First-principles data

Q: What does DFT-LDA give for O at the N position (O_N) (next to 3 Hf and 3 V) in Ga2 Hf1 N2 V3 (P3m1) (substitution level 1/8)?
A: The density of states within about 0.4 eV of the Fermi level is 0.696 states/eV per atom.

Q: What does TM give for Se at the O position (Se_O) in pyrite-type IrO2 (substitution level 1/16)?
A: The density of states within about 0.4 eV of the Fermi level is 0.574 states/eV per atom.

Q: What does optB86b-vdW give for Mo3 Nb1 S4 Se4 (P-6m2)?
A: The density of states within about 0.4 eV of the Fermi level is 0.233 states/eV per atom.

Task: estimate the HISS result for a neutral Bi antisite on the Cu site (Bi_Cu) (4-fold site) in Bi1 Cu7 O12 (Im-3) (40-atom supercell).
Answer: density of states within about 0.4 eV of the Fermi level 0.238 states/eV per atom

Q: What does HSE06 hybrid DFT give for Cr at the Co position (Cr_Co) in C15 TiCo2 (Fd-3m) (doped with 25% chromium)?
A: The density of states within about 0.4 eV of the Fermi level is 0.625 states/eV per atom.

Q: What does HSEsol give for Sb4 Ta5 (I4/m)?
A: The density of states within about 0.4 eV of the Fermi level is 0.315 states/eV per atom.

Q: What does HSE06 hybrid DFT give for a neutral Cu antisite on the Ag site (Cu_Ag) (next to 9 Ag and 3 Cu) in Ag8 Cu1 (P-31m) (27-atom supercell) (remark: doubtful)?
A: The density of states within about 0.4 eV of the Fermi level is 0.271 states/eV per atom.

Task: estimate the DFT (PBEsol) result for the neutral Nb vacancy (Vac_Nb) (site 2 of 3) in C5 Nb3 V1 W1 (R3m) (40-atom supercell).
Answer: density of states within about 0.4 eV of the Fermi level 0.408 states/eV per atom

Q: What does HSE06 hybrid DFT give for Re at the W position (Re_W) (next to 8 W) in Mo1 W3 (Fm-3m) (substitution level 1/24) (remark: doubtful)?
A: The density of states within about 0.4 eV of the Fermi level is 0.412 states/eV per atom.

Q: What does optB88-vdW give for Ag2 Si2 Zn1 (C2/m)?
A: The density of states within about 0.4 eV of the Fermi level is 0.328 states/eV per atom.

Q: What does HSE06 hybrid DFT give for a neutral Mg-on-Y antisite in Mg4YPt2 (P42/mnm) (28-atom cell)?
A: The density of states within about 0.4 eV of the Fermi level is 0.389 states/eV per atom.

Q: What does HSE06 hybrid DFT give for Mn at the Pt position (Mn_Pt) (site 3 of 3) in Pd2 Pt5 Zn1 (Pbam) (doped with 5% manganese) (remark: doubtful: the cells may be in different spin or electronic states, so their differences needn't come from the stated change)?
A: The density of states within about 0.4 eV of the Fermi level is 0.589 states/eV per atom.

Q: What does r2SCAN meta-GGA give for a neutral Sn antisite on the Pt site (Sn_Pt) in Pt1 Sn1 Ta6 (Pm-3) (32-atom supercell)?
A: The density of states within about 0.4 eV of the Fermi level is 0.957 states/eV per atom.

Q: What does r2SCAN meta-GGA give for a neutral La antisite on the Al site (La_Al) in Al2 La6 O1 (Fm-3m) (36-atom supercell)?
A: The density of states within about 0.4 eV of the Fermi level is 1.089 states/eV per atom.

Task: estimate the HSE06 hybrid DFT result for Gd at the Mo position (Gd_Mo) in Mo1 P2 (Cmc21) (substitution level 1/12).
Answer: density of states within about 0.4 eV of the Fermi level 0.156 states/eV per atom, spin polarisation near the Fermi level -5.41 %, net spin moment of the cell 7.601 μB and largest spin moment on one atom 7.057 μB

Task: estimate the optB88-vdW result for Bi substituting for Si in Co2PdSi2 (P4/mbm) (1 in 12).
Answer: density of states within about 0.4 eV of the Fermi level 0.554 states/eV per atom

Q: What does HISS give for Zn at the Cr position (Zn_Cr) (4-fold site) in Cr5 Cu1 Se8 (I-4m2) (substitution level 1/10)?
A: The density of states within about 0.4 eV of the Fermi level is 0.184 states/eV per atom, the spin polarisation near the Fermi level is 61.54 %, the net spin moment of the cell is 26.03 μB and the largest spin moment on one atom is 3.522 μB.

Task: estimate the HSE06 hybrid DFT result for Ba1 Ge1 Ni1 (Pnma).
Answer: density of states within about 0.4 eV of the Fermi level 0.428 states/eV per atom

Q: What does DFT (PBEsol) give for In substituting for Ag in AgGa2Se4 (P-42m) (1 in 4)?
A: The density of states within about 0.4 eV of the Fermi level is 0.358 states/eV per atom.

Q: What does HSE06 hybrid DFT give for the neutral Co vacancy (V_Co) (next to 6 Co, 2 Mo, 1 Ni and 3 Ta) in Co8 Mo1 Ni1 Ta2 (P3m1) (36-atom supercell) (remark: doubtful: the cells may be in different spin or electronic states, so their differences needn't come from the stated change)?
A: The density of states within about 0.4 eV of the Fermi level is 0.447 states/eV per atom, the spin polarisation near the Fermi level is 3.72 % and the net spin moment of the cell is 38.16 μB.

Q: What does WC give for Pt at the Au position (Pt_Au) (5-fold site) in Au3 Ge4 La2 Pd1 (P4mm) (substitution level 1/12)?
A: The density of states within about 0.4 eV of the Fermi level is 0.391 states/eV per atom.

Task: estimate the SOGGA result for a neutral H interstitial in Zr2Cu2Ga3 (P21/m) (28-atom cell) (remark: doubtful: the average over energy may be far from the value at the Fermi level itself, and can even change the other way).
Answer: density of states within about 0.4 eV of the Fermi level 0.329 states/eV per atom

Task: estimate the MS-B86bl result for Al1 Cu6 La2 (P-3m1).
Answer: density of states within about 0.4 eV of the Fermi level 0.548 states/eV per atom

Q: What does r2SCAN+D3(BJ)-ATM give for Ti2Sn (Cmcm)?
A: The density of states within about 0.4 eV of the Fermi level is 1.015 states/eV per atom.

Task: estimate the r2SCAN meta-GGA result for a neutral B interstitial in T2-Ta5B2Si (I4/mcm) (32-atom cell).
Answer: density of states within about 0.4 eV of the Fermi level 0.276 states/eV per atom

Task: estimate the DFT (PBEsol) result for Pd at the Cu position (Pd_Cu) in T′-La2CuO4 (substitution level 1/5).
Answer: density of states within about 0.4 eV of the Fermi level 0.317 states/eV per atom

Q: What does SOGGA give for I at the Te position (I_Te) (5-fold site) in Sc4 Se1 Te4 (C2/m) (substitution level 1/12)?
A: The density of states within about 0.4 eV of the Fermi level is 0.486 states/eV per atom.

Task: estimate the r2SCAN+SOC result for Pt4 Rh7 Ru1 (P-3m1).
Answer: density of states within about 0.4 eV of the Fermi level 1.363 states/eV per atom

Task: estimate the HSE06 hybrid DFT result for a neutral Hf antisite on the Ti site (Hf_Ti) in Hf5 N4 Ti2 Zr1 (P1) (36-atom supercell).
Answer: density of states within about 0.4 eV of the Fermi level 0.338 states/eV per atom

Q: What does HSE06+D3(BJ) give for Ca1 Cu2 O4 Sb2 Se2 (P-1)?
A: The density of states within about 0.4 eV of the Fermi level is 0.250 states/eV per atom.

Q: What does SCAN+rVV10 give for Co1 Ti3 (Cmcm)?
A: The density of states within about 0.4 eV of the Fermi level is 1.218 states/eV per atom.

Task: estimate the AM05 result for Cu5 Pt7 (P4mm).
Answer: density of states within about 0.4 eV of the Fermi level 0.984 states/eV per atom